clean (110) surface of molybdenum, surface Mo atom (bonded to 10 Mo, and to Cl and Al of the adsorbate; 0.1 Å above the adsorbate-free surface's top heavy atom) beside reacted AlMe2Cl (split into C2H6Al (on Mo) and Cl (on Mo)), coverage 0.89 per nm² by RPBE ΔSCF on r2SCAN+rVV10 geometries (remark: its lab check passed, but had no case like this; other products may be lower) → Mo 3d5/2 XPS peak position on a Fermi-referenced binding-energy scale calibrated with one measured line 227.77 eV, Mo 3d5/2 BE shift from the substrate signal -0.12 eV